| Compound | System | Functional | Remark | Segregation energy at the most stable site, relative to a substitutional site in bulk Cu (negative = favorable segregation) [eV] |
|---|---|---|---|---|
| Cl at the Σ13 (320)[001] symmetric tilt grain boundary in fcc Cu | one solute atom per 0.69 nm² | PBEsol | the same calculation in r2SCAN missed its lab check | -0.88 |